DFT results

TiSi2C3 (#25); HSE06 hybrid DFT; calculated band gap 2.06 eV
TiCrRu6 (#123); DFT-LDA; DOS within ~0.4 eV of E_F 1.115 states/eV per atom